Relaxed structures from a DFT study of Sn at the coincidence interface of Ru(0001) with Ti-terminated TiN(111)

They can include metastable forms and reference structures, such as a clean host or a free molecule. Learned potentials proposed many of the starting structures, and made any amorphous part.

A periodic cell (N39Ru95SnTi52), relaxed in r2SCAN with the first 42 atoms held:
187
Lattice="10.8172 0 0 -5.4086 9.368 0 5.4086 -3.1227 22.3658" pbc="T T T"
N 11.245 -1.65 18.346
N 12.058 1.209 18.323
N 4.123 1.935 18.346
N 9.988 3.342 18.346
N 8.332 -2.351 18.398
N 14.12 -0.964 18.357
N 6.186 -0.238 18.398
N 9.146 0.509 18.357
N 7.038 2.648 18.37
N 2.091 4.081 18.357
N 4.997 4.837 18.37
N 7.913 5.509 18.37
N 0.021 6.216 18.398
Ti 4.906 -1.505 19.528
Ti 7.875 -0.608 19.528
Ti 10.822 0.037 19.503
Ti 2.873 0.724 19.503
Ti 5.772 1.468 19.542
Ti 11.661 2.865 19.503
Ti 6.649 4.332 19.535
Ti 9.567 5.004 19.542
Ti 1.758 5.74 19.528
Ti 4.608 6.523 19.542
Ti 12.869 -2.195 19.551
Ti 8.705 2.208 19.551
Ti 3.782 3.613 19.551
Ru 5.323 3.512 21.736
Ru 8.022 3.593 21.736
Ru 6.603 5.89 21.736
Ru 10.685 -1.152 21.754
Ru 13.416 -1.059 21.762
Ru 3.972 1.2 21.754
Ru 6.758 1.179 21.762
Ru 9.415 1.167 21.762
Ru 12.058 1.209 21.77
Ru 2.526 3.518 21.762
Ru 10.7 3.578 21.754
Ru 3.865 5.813 21.762
Ru 9.325 6.002 21.762
Ru 8.022 -1.197 21.864
Ru 5.342 -1.083 21.864
Ru 1.175 5.907 21.864
Ru 5.285 0.413 1.525
Ru 7.982 0.444 1.526
Ru 3.958 2.77 1.545
Ru 6.644 2.773 1.515
Ru -0.074 5.115 1.528
Ru 2.619 5.139 1.528
Ru 5.304 5.132 1.519
Ru 8.017 5.113 1.516
Ru -1.451 7.435 1.526
Ru 1.247 7.462 1.502
Ru 3.942 7.49 1.531
Ru 6.644 7.46 1.548
Ru 2.597 0.408 1.579
Ru 10.69 0.454 1.579
Ru 1.274 2.791 1.581
Ru 9.366 2.79 1.558
Ru 3.964 -0.359 3.646
Ru 6.657 -0.347 3.639
Ru 9.344 -0.337 3.648
Ru 5.312 1.995 3.635
Ru 8.006 2.007 3.636
Ru 6.658 4.347 3.638
Ru -1.447 4.359 3.64
Ru 3.962 4.352 3.641
Ru -2.807 6.683 3.638
Ru -0.09 6.689 3.639
Ru 2.605 6.695 3.646
Ru 5.297 6.688 3.645
Ru 1.244 -0.35 3.667
Ru -0.1 2.016 3.662
Ru 2.62 2.001 3.662
Ru 1.269 4.366 3.653
Ru 2.614 0.44 5.781
Ru 5.321 0.445 5.804
Ru 8.015 0.451 5.796
Ru 10.71 0.452 5.775
Ru 1.278 2.812 5.77
Ru 3.986 2.791 5.8
Ru 6.665 2.804 5.792
Ru 9.368 2.809 5.801
Ru -0.078 5.15 5.794
Ru 2.615 5.133 5.824
Ru 5.324 5.125 5.818
Ru 8 5.143 5.791
Ru -1.452 7.467 5.802
Ru 1.26 7.477 5.815
Ru 3.959 7.484 5.824
Ru 6.656 7.46 5.807
Ru 10.768 2.042 7.831
Ru 3.962 -0.338 7.899
Ru 6.685 -0.318 7.924
Ru 9.368 -0.295 7.923
Ru 12.052 -0.327 7.862
Ru 2.637 2.006 7.861
Ru 5.349 2.011 7.905
Ru 8.014 2.022 7.864
Ru 3.981 4.334 7.923
Ru 1.262 4.364 7.943
Ru 9.37 4.421 7.865
Ru -0.096 6.707 7.934
Ru 2.624 6.702 7.935
Ru 5.307 6.686 7.927
Ru 7.999 6.703 7.92
Ru 6.679 4.356 7.963
Ru 2.571 0.431 9.938
Ru 5.322 0.4 10.047
Ru 10.756 0.505 9.986
Ru 4.027 2.678 10.047
Ru 1.47 2.822 10.038
Ru 8.011 0.448 10.106
Ru 6.668 2.795 10.104
Sn 9.478 2.942 10.063
Ru 5.305 5.101 10.089
Ru 2.643 5.162 10.055
Ru 7.946 5.25 10.128
Ru 0.036 5.279 10.136
Ru -1.47 7.501 10.065
Ru 1.301 7.499 10.05
Ru 6.573 7.525 10.056
Ru 3.927 7.561 10.065
Ti 5.014 -1.449 12.316
Ti 7.878 -0.764 12.341
Ti 10.802 -0.115 12.31
Ti 2.963 0.78 12.297
Ti 5.818 1.47 12.295
Ti 0.72 2.885 12.326
Ti 3.715 3.648 12.287
Ti 6.644 4.316 12.307
Ti 9.512 5.053 12.303
Ti 1.622 5.776 12.339
Ti 4.584 6.441 12.284
Ti 7.514 7.181 12.303
Ti 8.639 2.075 12.43
N 12.504 -0.482 13.433
N 2.45 2.429 13.446
N 9.549 -1.235 13.494
N 4.572 0.243 13.473
N 7.438 0.919 13.52
N 10.36 1.624 13.46
N 5.369 3.142 13.47
N 8.289 3.815 13.484
N 0.381 4.56 13.491
N 3.3 5.3 13.488
N 6.248 6.003 13.468
N -1.65 6.717 13.491
N 1.232 7.436 13.516
Ti 12.039 1.19 14.637
Ti 11.231 -1.691 14.68
Ti 3.323 -0.96 14.666
Ti 6.217 -0.242 14.687
Ti 9.135 0.462 14.694
Ti 4.136 1.931 14.673
Ti 7.03 2.636 14.7
Ti 9.96 3.35 14.693
Ti 2.062 4.081 14.67
Ti 4.971 4.82 14.677
Ti 7.902 5.505 14.679
Ti -0.005 6.236 14.69
Ti 2.899 6.963 14.688
N 12.898 -2.166 15.912
N 4.978 -1.446 15.937
N 7.884 -0.725 15.945
N 10.811 -0.005 15.908
N 2.897 0.724 15.897
N 5.793 1.442 15.931
N 8.712 2.154 15.925
N 11.634 2.878 15.904
N 3.729 3.615 15.914
N 6.642 4.328 15.924
N 9.557 5.034 15.929
N 1.655 5.766 15.94
N 4.573 6.492 15.927
Ti 6.646 -1.917 17.202
Ti 9.562 -1.194 17.171
Ti 12.483 -0.474 17.155
Ti 4.561 0.241 17.171
Ti 7.465 0.966 17.173
Ti 10.39 1.674 17.159
Ti 2.478 2.414 17.153
Ti 5.38 3.135 17.16
Ti 8.313 3.829 17.166
Ti 0.411 4.566 17.172
Ti 3.326 5.298 17.165
Ti 6.245 6.02 17.16
Ti 9.144 6.717 17.163

A periodic cell (N39Ru95SnTi52), relaxed in r2SCAN with the first 42 atoms held:
187
Lattice="10.8172 0 0 -5.4086 9.368 0 5.4086 -3.1227 22.3658" pbc="T T T"
N 11.245 -1.65 18.346
N 12.058 1.209 18.323
N 4.123 1.935 18.346
N 9.988 3.342 18.346
N 8.332 -2.351 18.398
N 14.12 -0.964 18.357
N 6.186 -0.238 18.398
N 9.146 0.509 18.357
N 7.038 2.648 18.37
N 2.091 4.081 18.357
N 4.997 4.837 18.37
N 7.913 5.509 18.37
N 0.021 6.216 18.398
Ti 4.906 -1.505 19.528
Ti 7.875 -0.608 19.528
Ti 10.822 0.037 19.503
Ti 2.873 0.724 19.503
Ti 5.772 1.468 19.542
Ti 11.661 2.865 19.503
Ti 6.649 4.332 19.535
Ti 9.567 5.004 19.542
Ti 1.758 5.74 19.528
Ti 4.608 6.523 19.542
Ti 12.869 -2.195 19.551
Ti 8.705 2.208 19.551
Ti 3.782 3.613 19.551
Ru 5.323 3.512 21.736
Ru 8.022 3.593 21.736
Ru 6.603 5.89 21.736
Ru 10.685 -1.152 21.754
Ru 13.416 -1.059 21.762
Ru 3.972 1.2 21.754
Ru 6.758 1.179 21.762
Ru 9.415 1.167 21.762
Ru 12.058 1.209 21.77
Ru 2.526 3.518 21.762
Ru 10.7 3.578 21.754
Ru 3.865 5.813 21.762
Ru 9.325 6.002 21.762
Ru 8.022 -1.197 21.864
Ru 5.342 -1.083 21.864
Ru 1.175 5.907 21.864
Ru 5.277 0.411 1.527
Ru 7.973 0.44 1.526
Ru 3.951 2.767 1.547
Ru 6.639 2.769 1.518
Ru 9.356 2.786 1.543
Ru -0.084 5.111 1.526
Ru 2.611 5.135 1.526
Ru 5.297 5.129 1.518
Ru 8.008 5.108 1.518
Ru -1.459 7.43 1.524
Ru 1.237 7.459 1.498
Ru 3.934 7.486 1.526
Ru 6.637 7.457 1.543
Ru 2.589 0.404 1.579
Ru 10.683 0.45 1.593
Ru 1.265 2.786 1.579
Ru 3.951 -0.365 3.644
Ru 6.637 -0.35 3.64
Ru 9.327 -0.342 3.643
Ru 5.3 1.989 3.641
Ru 7.988 2.002 3.642
Ru 3.95 4.343 3.642
Ru 6.644 4.337 3.641
Ru -1.464 4.352 3.637
Ru 1.253 4.359 3.647
Ru -2.819 6.67 3.636
Ru -0.107 6.679 3.636
Ru 2.585 6.686 3.636
Ru 5.283 6.678 3.643
Ru 1.229 -0.355 3.664
Ru -0.118 2.014 3.664
Ru 2.605 1.995 3.663
Ru 2.6 0.438 5.768
Ru 5.296 0.439 5.809
Ru 10.687 0.449 5.787
Ru 7.978 0.459 5.791
Ru 1.256 2.799 5.768
Ru 3.954 2.774 5.811
Ru 6.656 2.784 5.82
Ru 9.329 2.809 5.782
Ru -0.117 5.134 5.81
Ru 2.597 5.127 5.809
Ru 5.295 5.124 5.819
Ru 7.991 5.127 5.812
Ru 6.632 7.439 5.784
Ru -1.474 7.456 5.807
Ru 1.23 7.468 5.808
Ru 3.936 7.454 5.787
Ru 9.31 -0.358 7.841
Ru 12.054 -0.369 7.815
Ru 10.705 2.082 7.833
Ru 3.929 -0.349 7.892
Ru 6.651 -0.332 7.925
Ru 2.594 1.983 7.887
Ru 5.316 1.998 7.923
Ru 8.031 2.019 7.943
Ru 3.95 4.319 7.918
Ru 1.245 4.35 7.904
Ru 9.341 4.369 7.919
Ru -0.129 6.697 7.933
Ru 2.588 6.687 7.918
Ru 5.269 6.684 7.939
Ru 7.962 6.696 7.918
Ru 6.647 4.344 7.95
Ru 2.589 0.396 9.974
Ru 5.272 0.374 10.039
Sn 10.649 0.558 9.957
Ru 1.369 2.868 10.022
Ru 2.608 5.132 10.029
Ru 7.919 0.458 10.114
Ru 3.965 2.673 10.061
Ru 6.702 2.788 10.094
Ru 9.376 2.943 10.122
Ru 5.27 5.091 10.08
Ru -0.044 5.164 10.068
Ru 7.954 5.185 10.08
Ru 3.852 7.448 10.098
Ru -1.509 7.484 10.063
Ru 1.24 7.481 10.051
Ru 6.565 7.45 10.087
Ti 5.02 -1.438 12.322
Ti 7.895 -0.75 12.342
Ti 2.993 0.789 12.314
Ti 5.85 1.479 12.287
Ti 8.685 2.148 12.314
Ti 0.716 2.914 12.331
Ti 3.725 3.652 12.289
Ti 6.648 4.324 12.3
Ti 9.519 5.043 12.285
Ti 1.636 5.79 12.32
Ti 4.598 6.445 12.291
Ti 7.533 7.185 12.303
Ti 10.845 -0.132 12.454
N 2.463 2.436 13.447
N 9.557 -1.233 13.506
N 12.535 -0.48 13.47
N 4.594 0.25 13.479
N 7.463 0.939 13.508
N 10.376 1.633 13.459
N 5.386 3.146 13.462
N 8.299 3.824 13.475
N 0.39 4.577 13.483
N 3.308 5.312 13.485
N 6.266 6.003 13.473
N -1.635 6.72 13.49
N 1.244 7.444 13.511
Ti 11.242 -1.691 14.699
Ti 3.327 -0.959 14.669
Ti 6.223 -0.243 14.683
Ti 9.137 0.482 14.695
Ti 12.066 1.208 14.667
Ti 4.156 1.937 14.674
Ti 7.044 2.636 14.684
Ti 9.973 3.347 14.677
Ti 2.072 4.091 14.67
Ti 4.984 4.82 14.678
Ti 7.917 5.516 14.683
Ti 0.002 6.238 14.684
Ti 2.913 6.977 14.688
N 12.909 -2.165 15.921
N 4.989 -1.443 15.938
N 7.89 -0.718 15.943
N 10.816 0.002 15.914
N 2.91 0.729 15.906
N 5.806 1.448 15.927
N 8.718 2.16 15.919
N 11.64 2.888 15.907
N 3.736 3.618 15.912
N 6.649 4.328 15.92
N 9.566 5.038 15.927
N 1.66 5.771 15.938
N 4.576 6.49 15.933
Ti 6.65 -1.916 17.202
Ti 9.563 -1.191 17.175
Ti 12.487 -0.473 17.16
Ti 4.564 0.245 17.168
Ti 7.468 0.967 17.166
Ti 10.392 1.678 17.161
Ti 2.483 2.419 17.155
Ti 5.384 3.138 17.16
Ti 8.315 3.83 17.159
Ti 0.411 4.566 17.17
Ti 3.328 5.298 17.165
Ti 6.25 6.018 17.16
Ti 9.153 6.721 17.168

A periodic cell (N39Ru95SnTi52), relaxed in r2SCAN with the first 42 atoms held:
187
Lattice="10.8172 0 0 -5.4086 9.368 0 5.4086 -3.1227 22.3658" pbc="T T T"
N 11.245 -1.65 18.346
N 12.058 1.209 18.323
N 4.123 1.935 18.346
N 9.988 3.342 18.346
N 8.332 -2.351 18.398
N 14.12 -0.964 18.357
N 6.186 -0.238 18.398
N 9.146 0.509 18.357
N 7.038 2.648 18.37
N 2.091 4.081 18.357
N 4.997 4.837 18.37
N 7.913 5.509 18.37
N 0.021 6.216 18.398
Ti 4.906 -1.505 19.528
Ti 7.875 -0.608 19.528
Ti 10.822 0.037 19.503
Ti 2.873 0.724 19.503
Ti 5.772 1.468 19.542
Ti 11.661 2.865 19.503
Ti 6.649 4.332 19.535
Ti 9.567 5.004 19.542
Ti 1.758 5.74 19.528
Ti 4.608 6.523 19.542
Ti 12.869 -2.195 19.551
Ti 8.705 2.208 19.551
Ti 3.782 3.613 19.551
Ru 5.323 3.512 21.736
Ru 8.022 3.593 21.736
Ru 6.603 5.89 21.736
Ru 10.685 -1.152 21.754
Ru 13.416 -1.059 21.762
Ru 3.972 1.2 21.754
Ru 6.758 1.179 21.762
Ru 9.415 1.167 21.762
Ru 12.058 1.209 21.77
Ru 2.526 3.518 21.762
Ru 10.7 3.578 21.754
Ru 3.865 5.813 21.762
Ru 9.325 6.002 21.762
Ru 8.022 -1.197 21.864
Ru 5.342 -1.083 21.864
Ru 1.175 5.907 21.864
Ru 5.264 0.409 1.526
Ru 7.959 0.44 1.525
Ru 3.937 2.768 1.543
Ru 6.625 2.77 1.52
Ru 9.342 2.786 1.544
Ru -0.097 5.113 1.531
Ru 2.596 5.136 1.532
Ru 5.282 5.128 1.516
Ru 7.996 5.109 1.518
Ru -1.473 7.432 1.535
Ru 1.225 7.457 1.505
Ru 3.92 7.486 1.537
Ru 2.572 0.404 1.586
Ru 10.668 0.448 1.585
Ru 1.251 2.787 1.586
Ru 6.621 7.457 1.551
Ru 3.934 -0.37 3.636
Ru 6.614 -0.35 3.644
Ru 9.29 -0.347 3.64
Ru 5.278 1.987 3.644
Ru 7.963 2.001 3.643
Ru -1.488 4.348 3.64
Ru 3.925 4.341 3.641
Ru 6.619 4.334 3.644
Ru -2.835 6.668 3.635
Ru -0.135 6.682 3.649
Ru 2.565 6.69 3.647
Ru 5.247 6.674 3.635
Ru 1.2 -0.354 3.68
Ru -0.146 2.022 3.656
Ru 2.579 2.004 3.656
Ru 1.225 4.352 3.656
Ru 2.576 0.446 5.731
Ru 10.619 0.458 5.725
Ru 6.593 7.422 5.737
Ru 5.255 0.433 5.818
Ru 7.949 0.441 5.819
Ru 1.206 2.788 5.789
Ru 3.92 2.781 5.804
Ru 6.609 2.788 5.823
Ru 9.303 2.805 5.802
Ru -0.16 5.132 5.81
Ru 2.564 5.125 5.811
Ru 5.252 5.117 5.813
Ru 7.953 5.127 5.811
Ru -1.516 7.465 5.822
Ru 1.198 7.467 5.819
Ru 3.897 7.465 5.824
Ru 3.908 -0.352 7.934
Sn 11.945 -0.354 7.927
Ru 6.58 -0.332 7.942
Ru 2.565 2.025 7.886
Ru 5.257 1.995 7.935
Ru 7.966 2.023 7.93
Ru 10.635 2.073 7.897
Ru 3.904 4.314 7.928
Ru 1.197 4.352 7.897
Ru 9.284 4.375 7.921
Ru -0.18 6.697 7.938
Ru 2.534 6.675 7.944
Ru 7.947 6.66 7.936
Ru 9.237 -0.346 7.954
Ru 6.591 4.352 7.963
Ru 5.191 6.62 7.958
Ru 1.219 2.799 9.95
Ru 2.43 0.409 10.097
Ru 5.203 0.376 10.078
Ru 7.88 0.453 10.058
Ru 10.485 0.594 10.121
Ru 3.892 2.68 10.068
Ru 6.626 2.789 10.099
Ru 9.356 2.905 10.064
Ru 2.525 5.088 10.077
Ru 5.207 5.065 10.104
Ru -0.109 5.166 10.065
Ru 7.906 5.173 10.105
Ru -1.548 7.47 10.092
Ru 1.171 7.483 10.068
Ru 3.795 7.495 10.09
Ru 6.465 7.469 10.199
Ti 5.032 -1.439 12.336
Ti 7.93 -0.756 12.336
Ti 10.907 -0.109 12.318
Ti 3.032 0.781 12.319
Ti 5.868 1.478 12.29
Ti 8.733 2.108 12.289
Ti 0.77 2.899 12.31
Ti 3.767 3.659 12.302
Ti 6.679 4.321 12.306
Ti 9.534 5.045 12.29
Ti 1.659 5.799 12.324
Ti 4.622 6.455 12.295
Ti 7.537 7.191 12.306
N 2.493 2.438 13.442
N 9.598 -1.214 13.485
N 12.562 -0.475 13.482
N 4.622 0.246 13.501
N 7.495 0.935 13.488
N 10.413 1.639 13.457
N 5.41 3.143 13.47
N 8.324 3.812 13.465
N 0.409 4.572 13.47
N 3.33 5.317 13.489
N 6.279 6.004 13.474
N -1.62 6.718 13.498
N 1.265 7.453 13.511
Ti 11.256 -1.687 14.691
Ti 3.359 -0.963 14.683
Ti 6.254 -0.241 14.685
Ti 9.172 0.48 14.669
Ti 12.088 1.209 14.656
Ti 4.176 1.938 14.68
Ti 7.072 2.631 14.674
Ti 9.987 3.358 14.673
Ti 2.088 4.097 14.665
Ti 5.002 4.822 14.685
Ti 7.931 5.517 14.685
Ti 0.024 6.238 14.684
Ti 2.925 6.978 14.687
N 12.917 -2.165 15.92
N 5.004 -1.442 15.941
N 7.91 -0.715 15.939
N 10.829 0.003 15.907
N 2.921 0.729 15.907
N 5.823 1.449 15.927
N 8.735 2.159 15.912
N 11.652 2.886 15.9
N 3.746 3.619 15.914
N 6.662 4.326 15.92
N 9.578 5.036 15.924
N 1.673 5.772 15.938
N 4.59 6.496 15.929
Ti 6.654 -1.916 17.2
Ti 9.568 -1.189 17.17
Ti 12.491 -0.472 17.154
Ti 4.569 0.247 17.17
Ti 7.477 0.969 17.163
Ti 10.396 1.677 17.154
Ti 2.489 2.418 17.157
Ti 5.393 3.137 17.159
Ti 8.32 3.829 17.157
Ti 0.419 4.564 17.168
Ti 3.335 5.3 17.162
Ti 6.256 6.02 17.163
Ti 9.157 6.717 17.166

A slab (N39Ru95SnTi52, net moment 8.2 μB), relaxed in r2SCAN with the first 42 atoms held:
187
Lattice="10.8172 0 0 -5.4086 9.368 0 0 0 33.02" pbc="T T F"
N 9.146 0.509 12.517
N 1.241 1.209 12.483
N 4.123 1.935 12.506
N 7.038 2.648 12.53
N -0.829 3.342 12.506
N 2.091 4.081 12.517
N 4.997 4.837 12.53
N -2.904 5.509 12.53
N 5.836 7.718 12.506
N -2.106 8.404 12.517
N 0.021 6.216 12.559
N 2.923 7.017 12.559
N 0.777 9.129 12.559
Ti 0.005 0.037 13.664
Ti 2.873 0.724 13.664
Ti 5.772 1.468 13.702
Ti 8.705 2.208 13.712
Ti 0.844 2.865 13.664
Ti 3.782 3.613 13.712
Ti 6.649 4.331 13.696
Ti -1.25 5.003 13.702
Ti 1.758 5.74 13.688
Ti 4.608 6.523 13.702
Ti -3.357 7.173 13.712
Ti -0.503 7.863 13.688
Ti 2.466 8.76 13.688
Ru 1.241 1.209 15.93
Ru 3.972 1.2 15.915
Ru 6.758 1.179 15.923
Ru 9.415 1.167 15.922
Ru 2.525 3.518 15.922
Ru 5.323 3.512 15.897
Ru -0.117 3.578 15.915
Ru 8.022 3.593 15.897
Ru 3.865 5.813 15.923
Ru 6.602 5.89 15.897
Ru -1.492 6.002 15.923
Ru 5.276 8.216 15.915
Ru -2.811 8.309 15.922
Ru 1.175 5.907 16.024
Ru 2.613 8.171 16.024
Ru -0.067 8.285 16.024
Ti 10.809 0.005 6.503
Ti 2.908 0.73 6.503
Ti 5.818 1.448 6.502
Ti 8.728 2.169 6.502
Ti 0.822 2.892 6.503
Ti 3.737 3.613 6.502
Ti 6.649 4.332 6.499
Ti -1.256 5.054 6.502
Ti 1.656 5.774 6.507
Ti 4.568 6.492 6.502
Ti -3.335 7.213 6.502
Ti -0.422 7.935 6.507
Ti 2.487 8.654 6.507
N 4.569 0.247 7.622
N 7.478 0.968 7.622
N -0.425 1.689 7.617
N 2.49 2.412 7.616
N 5.4 3.132 7.618
N 8.313 3.849 7.618
N 0.41 4.572 7.622
N 3.322 5.296 7.622
N 6.236 6.013 7.618
N -1.669 6.731 7.622
N 1.241 7.454 7.625
N 4.152 8.175 7.621
N -3.75 8.894 7.617
Ti 9.142 0.491 8.828
Ti 1.241 1.209 8.82
Ti 4.154 1.928 8.829
Ti 7.062 2.649 8.828
Ti -0.838 3.372 8.829
Ti 2.078 4.093 8.828
Ti 4.987 4.816 8.828
Ti -2.917 5.53 8.828
Ti -0.003 6.252 8.836
Ti 2.905 6.977 8.836
Ti 5.816 7.695 8.829
Ti -2.088 8.41 8.828
Ti 0.822 9.133 8.836
N 10.809 0.006 10.068
N 2.907 0.728 10.068
N 5.812 1.45 10.08
N 8.722 2.166 10.074
N 0.824 2.892 10.068
N 3.738 3.619 10.074
N 6.649 4.332 10.078
N -1.254 5.047 10.081
N 1.66 5.777 10.089
N 4.573 6.498 10.081
N -3.329 7.209 10.074
N -0.421 7.93 10.089
N 2.484 8.656 10.089
Ti 4.563 0.242 11.334
Ti 7.467 0.97 11.332
Ti -0.428 1.681 11.322
Ti 2.484 2.419 11.323
Ti 5.387 3.138 11.325
Ti 8.314 3.835 11.324
Ti 0.416 4.57 11.335
Ti 3.329 5.304 11.332
Ti 6.246 6.021 11.324
Ti -1.666 6.72 11.333
Ti 4.15 8.183 11.334
Ti -3.742 8.895 11.322
Ti 1.24 7.454 11.361
Ru -0.113 2.003 18.041
Ru 2.604 1.983 18.043
Ru 6.648 4.334 18.033
Ru 5.324 1.983 18.057
Ru 8.022 2.007 18.057
Ru 1.229 4.332 18.072
Ru 3.95 4.306 18.057
Ru -1.474 4.36 18.057
Ru 2.588 6.647 18.108
Ru -2.844 6.681 18.053
Ru -0.135 6.691 18.109
Ru 5.277 6.651 18.053
Ru -4.18 9.012 18.06
Ru -1.459 9.026 18.071
Ru 1.264 9.027 18.111
Ru 3.95 9.008 18.072
Ru 1.239 1.209 20.154
Ru 3.949 1.215 20.18
Ru 6.66 1.222 20.177
Ru 9.359 1.214 20.18
Ru 2.595 3.544 20.165
Ru 5.302 3.547 20.167
Ru -0.123 3.551 20.166
Ru 8 3.557 20.167
Ru -1.484 5.895 20.172
Ru 1.232 5.887 20.196
Ru 3.951 5.874 20.172
Ru 6.642 5.89 20.178
Ru -2.824 8.238 20.165
Ru -0.112 8.247 20.193
Ru 2.6 8.233 20.192
Ru 5.301 8.228 20.166
Ru -0.11 1.992 22.324
Ru 2.588 1.989 22.324
Ru 5.291 1.988 22.338
Ru 8.008 1.989 22.339
Ru -1.467 4.334 22.327
Ru 1.237 4.33 22.327
Ru 3.942 4.329 22.328
Ru 6.647 4.338 22.327
Ru -2.821 6.679 22.327
Ru -0.116 6.674 22.33
Ru 2.592 6.672 22.329
Ru 5.293 6.674 22.328
Ru -4.172 9.019 22.345
Ru -1.468 9.019 22.326
Ru 1.239 9.02 22.327
Ru 3.947 9.018 22.327
Ru 1.238 1.205 24.442
Ru -2.822 8.239 24.439
Ru 5.302 8.237 24.441
Ru 3.938 1.207 24.483
Ru 6.647 1.213 24.463
Ru 9.357 1.207 24.484
Ru -0.116 3.552 24.464
Ru 2.592 3.552 24.463
Ru 5.298 3.551 24.463
Ru 7.996 3.551 24.462
Ru -1.467 5.891 24.462
Ru 1.237 5.893 24.469
Ru 3.944 5.891 24.462
Ru 6.647 5.898 24.481
Ru -0.112 8.237 24.465
Ru 2.588 8.237 24.466
Ru 5.279 1.984 26.52
Ru 8.014 1.982 26.519
Ru -0.155 2.063 26.535
Ru 2.632 2.064 26.533
Ru -1.474 4.328 26.504
Ru 1.238 4.322 26.505
Ru 3.953 4.328 26.503
Ru 6.646 4.352 26.519
Ru -2.778 6.601 26.535
Ru 5.253 6.602 26.534
Ru -0.125 6.682 26.505
Ru 2.599 6.678 26.506
Ru -1.382 9.016 26.532
Ru 1.241 9.025 26.501
Ru 3.86 9.016 26.532
Sn -4.169 9.017 26.964
